{"compound": "rutile SnO2", "space_group": "P42/mnm, tetragonal", "system": "-2% axial strain in the [100] direction", "method": "PBE+D3", "hole mass (harmonic mean over directions) [m_e]": 1.906}
{"compound": "Sc3InAl2N6", "space_group": "Cm, monoclinic", "method": "HSEsol", "calculated band gap [eV]": 2.3}
{"compound": "ZnCr2Mn2O8", "space_group": "Cmce, orthorhombic", "method": "PBE+U", "lattice constant a [Å]": 6.211, "lattice constant b [Å]": 11.80, "lattice constant c [Å]": 8.194}
{"compound": "CoRu3Si4", "space_group": "Pm", "system": "at 6 GPa", "method": "DFT-PBE", "density of states within about 0.2 eV of the Fermi level [states/eV per atom]": 0.597, "spin polarisation near the Fermi level [%]": -0.24, "largest spin moment on one atom [μB]": 0.446}